Calculated properties

## clean Ge(001) 2×1, reaction GeH3SiH3(g) → GeH3* + SiH3* (dissociative adsorption; the two halves go to facing atoms of two dimer rows) at whichever two nearby dimer atoms give the lowest path (bare Ge and bare Ge), 2.56 nm² cell
r²SCAN+rVV10 results
remark: not checked against measurements
reactant adsorption energy (negative if bound): -0.61 eV
E(product) − E(separated reactants): -1.55 eV
reaction energy at the most stable site found, from separated reactants to product: -1.96 eV